Computed values

## β-Si3N4(0001) with 6.0 NH2 and 6.0 NH per nm², reaction N-SiH2(NEt2)* + H → N-SiH(NEt2)* + H2 (hydrogen abstraction by a radical; following N-H* + SiH2(NEt2)2 → N-SiH2(NEt2)* + HNEt2; the grafted Si is bonded to one NH of the surface), 1.50 nm² cell
HSE06-D3(BJ)//r2SCAN+rVV10 with a CCSD(T) cluster correction results
remark: not checked against measurements; no saddle was found
overall activation energy (maximum energy increase from any state to any later state, including desorption): 0.07 eV

## substitutional F on the O site in amorphous In-Zn-O (In:Zn = 5:1), at the oxygen site whose three bonds to indium measured 2.06, 2.13 and 2.24 Å before defect formation
HSE06 results
remark: a learned potential made the glass; not checked against measurements; one site in one model
trap depth E$_{c}$ − E$_{t}$ (+/-): -1.64 eV